Simulation summary

crystal, case, method, remark, log10 of the rate constant for non-dissociative desorption in s⁻¹ at 150 °C, log10 of the rate constant for non-dissociative desorption in s⁻¹ at 250 °C, log10 of the rate constant for non-dissociative desorption in s⁻¹ at 350 °C
amorphous SiO2 with 4.1 OH per nm², "bis(ethylcyclopentadienyl)ruthenium adsorbed on a full inhibitor layer of hexamethyldisilazane (bound by SiMe3(NHSiMe3) + H* → SiC3H9* + SiC3H11N; 2.8 per nm²), 1.45 nm² cell", transition-state theory on optB88-vdW//r²SCAN+rVV10, not checked against measurements; one patch of a glass that a learned potential made; the slab has a lower form; with estimated vibrations, 9.9, 11.5, 12.6